Calculated properties

We ran HSE06 on an O vacancy near the interface of HfO2/SiO2 on Si(001) (model 2) (d = 2.6 Å from interface 1 (upper Si(001)/a-SiO2 interface) into amorphous SiO2) (remark: one site in one model; one charge is only metastable; this method missed its lab check) and found that its transition level above valence band of Si (+2/+1) is -0.60 eV, its transition level above valence band of Si (+2/0) is -0.93 eV and its transition level above valence band of Si (+1/0) is -1.26 eV.